* Al<sub>3</sub>GaN<sub>3</sub>P in Amm2, external pressure of 5 GPa: BEEF-vdW atomic volume 12.7 Å3/atom
* TaN in P-62m: LDA density of states N(E) averaged over approximately E<sub>F</sub> ± 0.2 eV 0.102 states/eV per atom
* PbCdSeTe in P3m1, external pressure of 4.5 GPa: HSE06+D3(BJ) computed smallest direct gap 0.629 eV
* Li<sub>2</sub>RbSb in R-3m: PBEsol+D3(BJ) (remark: without LO-TO splitting) highest-frequency Γ mode without LO–TO splitting 404 1/cm
* VPt in P4/mmm, +3% biaxial strain in the (100) plane: PBEsol density of states N(E) averaged over approximately E<sub>F</sub> ± 0.2 eV 0.763 states/eV per atom, average electron speed at the Fermi level 4.327 10⁵ m/s, energy difference ΔE with respect to the unstrained lattice 44.67 meV/atom, average in-plane normal stress (+ tensile, − compressive) 16.53 GPa
* Pb2Se3S in Pm: PET-OMat-S (machine-learned potential) bulk modulus B 33 GPa
* ThCdF<sub>6</sub> in Fm-3m: PBEsol elastic stiffness coefficient c<sub>44</sub> 6.63 GPa, ν<sub>H</sub> 0.362
* cesium tetrafluoroaluminate in P4/mmm, cell parameters taken from RbAlF<sub>4</sub>: LDA (remark: without LO-TO splitting) highest-frequency Γ mode without LO–TO splitting 725 1/cm